Calculated properties

We ran r2SCAN+rVV10 on SeF (space group P1) and found that its mean Bader basin volume (Se) is 26.2 Å³ and its mean Bader basin volume (F) is 16.0 Å³. We ran DFT (r2SCAN) on Sc5W2C7 (space group Cmmm, No. 65) and found that its mean Bader basin volume (Sc) is 10.1 Å³, its mean Bader basin volume (W) is 16.8 Å³ and its mean Bader basin volume (C) is 13.1 Å³. When LaYIrGe2 (space group C2/m) is calculated with DFT (r2SCAN), the mean Bader basin volume (La) is 21.9 Å³, the mean Bader basin volume (Y) is 16.9 Å³, the mean Bader basin volume (Ir) is 26.9 Å³ and the mean Bader basin volume (Ge) is 24.8 Å³. We ran DFT (r2SCAN) on HgMn(SeCN)4 (space group I-4) and found that its mean Bader basin volume (Hg) is 25.7 Å³, its mean Bader basin volume (Mn) is 13.1 Å³, its mean Bader basin volume (C) is 12.1 Å³, its mean Bader basin volume (N) is 21.7 Å³ and its mean Bader basin volume (Se) is 34.8 Å³.